formula, symmetry, theory, result
ScNi4P2, "P4_2/mnm, no. 136", r2SCAN, unscreened plasma energy of free electrons 2.92 eV; least unscreened plasma energy over polarisations 2.68 eV; lowest plasmon 19.49 eV; plasmonic quality −ε1/ε2 at 633 nm 0.36; sunlight absorbed by an opaque piece 42 %; daylight through a 10 nm film 38 %
Mg2Ag6In, "P4_2/mnm, no. 136", r2SCAN, unscreened plasma energy of free electrons 6.89 eV; lowest plasmon 7.89 eV; plasmonic quality −ε1/ε2 at 633 nm 1.2; sunlight absorbed by an opaque piece 18 %; daylight through a 10 nm film 31 %; width of hyperbolic range 0.00 eV
CaSc2Pd4Zn, "R-3m, no. 166", r2SCAN, unscreened plasma energy of free electrons 4.85 eV; least unscreened plasma energy over polarisations 4.65 eV; lowest plasmon 10.64 eV; plasmonic quality −ε1/ε2 at 633 nm 0.29; sunlight absorbed by an opaque piece 36 %; daylight through a 10 nm film 43 %
Sc6NiGe2, "P-62m, no. 189", r2SCAN, unscreened plasma energy of free electrons 2.32 eV; least unscreened plasma energy over polarisations 1.34 eV; lowest plasmon 14.84 eV; sunlight absorbed by an opaque piece 50 %; daylight through a 10 nm film 31 %; width of hyperbolic range 0.00 eV
Lu3Pt4, "R-3, no. 148", r2SCAN, unscreened plasma energy of free electrons 3.23 eV; least unscreened plasma energy over polarisations 3.17 eV; lowest plasmon 13.76 eV; plasmonic quality −ε1/ε2 at 633 nm 0.12; sunlight absorbed by an opaque piece 40 %; daylight through a 10 nm film 25 %
TiNi12Ge3, "P4/mmm, no. 123", r2SCAN, unscreened plasma energy of free electrons 1.82 eV; least unscreened plasma energy over polarisations 1.54 eV; lowest plasmon 17.60 eV; plasmonic quality −ε1/ε2 at 633 nm 0.45; sunlight absorbed by an opaque piece 35 %; daylight through a 10 nm film 18 %
NbNi4Pd, "F-43m, no. 216", r2SCAN, unscreened plasma energy of free electrons 3.22 eV; lowest plasmon 9.39 eV; plasmonic quality −ε1/ε2 at 633 nm 0.25; sunlight absorbed by an opaque piece 34 %; daylight through a 10 nm film 15 %; mean interband ε2 from 800 to 2500 nm 67
Sc2Ir4GaSi3, "P-4m2, no. 115", r2SCAN, unscreened plasma energy of free electrons 3.88 eV; least unscreened plasma energy over polarisations 3.05 eV; lowest plasmon 20.42 eV; plasmonic quality −ε1/ε2 at 633 nm 0.02; sunlight absorbed by an opaque piece 45 %; daylight through a 10 nm film 28 %
Mg6Zn2Al, "Immm, no. 71", r2SCAN, unscreened plasma energy of free electrons 5.62 eV; least unscreened plasma energy over polarisations 5.27 eV; lowest plasmon 11.78 eV; plasmonic quality −ε1/ε2 at 633 nm 1.7; sunlight absorbed by an opaque piece 16 %; daylight through a 10 nm film 17 %
Sc5Al2As, "I4/mcm, no. 140", r2SCAN, unscreened plasma energy of free electrons 1.84 eV; lowest plasmon 14.85 eV; plasmonic quality −ε1/ε2 at 633 nm 0.18; sunlight absorbed by an opaque piece 46 %; daylight through a 10 nm film 33 %; width of hyperbolic range 0.00 eV
Y2RhPtIn4, "Amm2, no. 38", r2SCAN, unscreened plasma energy of free electrons 4.08 eV; least unscreened plasma energy over polarisations 3.83 eV; lowest plasmon 12.58 eV; plasmonic quality −ε1/ε2 at 633 nm 0.04; sunlight absorbed by an opaque piece 44 %; daylight through a 10 nm film 27 %
simple cubic Bi, Pm-3m, r2SCAN+rVV10, unscreened plasma energy of free electrons 11.55 eV; lowest plasmon 5.26 eV; plasmonic quality −ε1/ε2 at 633 nm 17; sunlight absorbed by an opaque piece 2 %; daylight through a 10 nm film 28 %; mean interband ε2 from 800 to 2500 nm 2.8
Mn2TiAl, "P4/mmm, no. 123", r2SCAN, unscreened plasma energy of free electrons 3.00 eV; least unscreened plasma energy over polarisations 0.21 eV; lowest plasmon 16.86 eV; sunlight absorbed by an opaque piece 47 %; daylight through a 10 nm film 23 %; width of hyperbolic range 0.10 eV
Hf3Zn3Al, "Imm2, no. 44", r2SCAN, unscreened plasma energy of free electrons 3.85 eV; least unscreened plasma energy over polarisations 2.19 eV; lowest plasmon 16.33 eV; sunlight absorbed by an opaque piece 46 %; daylight through a 10 nm film 31 %; width of hyperbolic range 0.00 eV
Sn6AsTe3S2, "C2/m, no. 12", r2SCAN+rVV10, unscreened plasma energy of free electrons 3.64 eV; least unscreened plasma energy over polarisations 3.45 eV; lowest plasmon 15.43 eV; plasmonic quality −ε1/ε2 at 633 nm 0.12; sunlight absorbed by an opaque piece 37 %; daylight through a 10 nm film 10 %
BiPdPtO6, P-31c, r2SCAN, unscreened plasma energy of free electrons 2.43 eV; least unscreened plasma energy over polarisations 1.90 eV; lowest plasmon 1.32 eV; width of clear window above plasmon 0.00 eV; sunlight absorbed by an opaque piece 70 %; daylight through a 10 nm film 55 %
Sr3Rh2Ga9, "Immm, no. 71", r2SCAN, unscreened plasma energy of free electrons 3.36 eV; least unscreened plasma energy over polarisations 2.37 eV; lowest plasmon 13.19 eV; plasmonic quality −ε1/ε2 at 633 nm 0.10; sunlight absorbed by an opaque piece 42 %; daylight through a 10 nm film 25 %
Ca3PtIn5, "P-62m, no. 189", r2SCAN, unscreened plasma energy of free electrons 4.01 eV; least unscreened plasma energy over polarisations 2.92 eV; lowest plasmon 11.78 eV; plasmonic quality −ε1/ε2 at 633 nm 0.14; sunlight absorbed by an opaque piece 36 %; daylight through a 10 nm film 19 %
CaGa, "I4/mmm, no. 139", r2SCAN, unscreened plasma energy of free electrons 3.72 eV; least unscreened plasma energy over polarisations 3.25 eV; lowest plasmon 12.59 eV; plasmonic quality −ε1/ε2 at 633 nm 0.47; sunlight absorbed by an opaque piece 41 %; daylight through a 10 nm film 28 %
Hf6RuTe2, P-62m, r2SCAN, unscreened plasma energy of free electrons 3.64 eV; least unscreened plasma energy over polarisations 1.96 eV; lowest plasmon 18.96 eV; sunlight absorbed by an opaque piece 43 %; daylight through a 10 nm film 21 %; width of hyperbolic range 0.00 eV
Ca2Rh3Ir3B4, "P2/m, no. 10", r2SCAN, unscreened plasma energy of free electrons 3.96 eV; least unscreened plasma energy over polarisations 3.73 eV; lowest plasmon 12.28 eV; sunlight absorbed by an opaque piece 50 %; daylight through a 10 nm film 27 %; width of hyperbolic range 0.00 eV
Sc2TiCo3, Cmmm, r2SCAN, unscreened plasma energy of free electrons 4.64 eV; least unscreened plasma energy over polarisations 4.16 eV; lowest plasmon 14.40 eV; sunlight absorbed by an opaque piece 49 %; daylight through a 10 nm film 19 %; width of hyperbolic range 0.00 eV
V2Co2Rh, "P4/mbm, no. 127", r2SCAN, unscreened plasma energy of free electrons 3.23 eV; least unscreened plasma energy over polarisations 2.54 eV; lowest plasmon 11.13 eV; sunlight absorbed by an opaque piece 36 %; daylight through a 10 nm film 8 %; width of hyperbolic range 0.00 eV
YPtCuGe2, I-4m2, r2SCAN, unscreened plasma energy of free electrons 5.21 eV; least unscreened plasma energy over polarisations 4.66 eV; lowest plasmon 15.82 eV; plasmonic quality −ε1/ε2 at 633 nm 0.03; sunlight absorbed by an opaque piece 45 %; daylight through a 10 nm film 33 %
MgZrPd6, "P4/mmm, no. 123", r2SCAN, unscreened plasma energy of free electrons 4.22 eV; least unscreened plasma energy over polarisations 4.11 eV; lowest plasmon 9.10 eV; sunlight absorbed by an opaque piece 43 %; daylight through a 10 nm film 12 %; width of hyperbolic range 0.00 eV
La6IrP2S3, "C2/m, no. 12", r2SCAN+rVV10, unscreened plasma energy of free electrons 2.17 eV; least unscreened plasma energy over polarisations 1.46 eV; lowest plasmon 12.02 eV; sunlight absorbed by an opaque piece 63 %; daylight through a 10 nm film 58 %; width of hyperbolic range 0.00 eV
BaPtP, "P-6m2, no. 187", r2SCAN, unscreened plasma energy of free electrons 4.62 eV; least unscreened plasma energy over polarisations 1.11 eV; lowest plasmon 12.18 eV; interband onset 0.81 eV; plasmonic quality −ε1/ε2 at 633 nm 0.74; sunlight absorbed by an opaque piece 48 %
HfBe, "Cmcm, no. 63", r2SCAN, unscreened plasma energy of free electrons 4.61 eV; least unscreened plasma energy over polarisations 3.53 eV; lowest plasmon 18.25 eV; plasmonic quality −ε1/ε2 at 633 nm 0.31; sunlight absorbed by an opaque piece 42 %; daylight through a 10 nm film 37 %
ordered Mg4.5Zn0.5In, "P4/mmm, no. 123", r2SCAN, unscreened plasma energy of free electrons 7.41 eV; least unscreened plasma energy over polarisations 7.09 eV; lowest plasmon 11.39 eV; plasmonic quality −ε1/ε2 at 633 nm 2.3; sunlight absorbed by an opaque piece 14 %; daylight through a 10 nm film 21 %
La4Ir2Ge, "I-42d, no. 122", r2SCAN, unscreened plasma energy of free electrons 1.51 eV; least unscreened plasma energy over polarisations 1.32 eV; lowest plasmon 11.00 eV; sunlight absorbed by an opaque piece 46 %; daylight through a 10 nm film 19 %; width of hyperbolic range 0.00 eV
WPd2Ag, "P4/mmm, no. 123", r2SCAN, unscreened plasma energy of free electrons 6.12 eV; least unscreened plasma energy over polarisations 5.31 eV; lowest plasmon 23.21 eV; plasmonic quality −ε1/ε2 at 633 nm 0.30; sunlight absorbed by an opaque piece 35 %; daylight through a 10 nm film 24 %
TiNi4Zn, "F-43m, no. 216", r2SCAN, unscreened plasma energy of free electrons 3.00 eV; lowest plasmon 12.61 eV; plasmonic quality −ε1/ε2 at 633 nm 0.17; sunlight absorbed by an opaque piece 34 %; daylight through a 10 nm film 18 %; mean interband ε2 from 800 to 2500 nm 65